compound & system & theory & remark & result \\
\hline
clean Cu(111) single-crystal surface & ordered monolayer of the sulfonic acid C10H5F17O3S (R-SO3H → RSO3* + ½ H2, R = 1H,1H,2H,2H-perfluorodecyl), molecules packed at 3.04 per nm², 1 to a cell & rev-vdW-DF2 & - & number of gauche defects in the chains 0 per cell; average number of bonds anchoring the adsorbate to the surface 3 per molecule; average O–Cu bond length (molecule–surface) 2.18 Å \\
bare Mo(110) & ordered monolayer of the thiol C6H5F9S (R-SH → RS* + ½ H2, R = 1H,1H,2H,2H-perfluorohexyl), 2.86 molecules per nm², 1 per cell & rev-vdW-DF2 & - & number of gauche defects in the chains 0 per cell; average number of bonds anchoring the adsorbate to the surface 3 per molecule; average S–Mo bond length (molecule–surface) 2.47 Å \\
pristine anatase TiO$_2$(101) & ordered monolayer of the thiol C12H23F3S (R-SH → RS* + H*, R = 12,12,12-trifluorododecyl, H* on a surface anion), molecules packed at 3.88 per nm², 3 to a cell & rev-vdW-DF2 & protons moved, so the layer isn't quite the equation's product & number of gauche defects in the chains 0 per cell; average number of bonds anchoring the adsorbate to the surface 1 per molecule; average S–Ti bond length (molecule–surface) 2.64 Å \\
alpha-phase Al$_2$O$_3$ with a clean exposed (0001) plane & ordered monolayer of the carboxylic acid C13H26O2 (R-COOH → RCOO* + H*, R = dodecyl, H* on a surface anion), molecules packed at 5.11 per nm², 1 to a cell & rev-vdW-DF2 & - & number of gauche defects in the chains 0 per cell; average number of bonds anchoring the adsorbate to the surface 1 per molecule; adsorbate–surface O–Al bond length 1.79 Å \\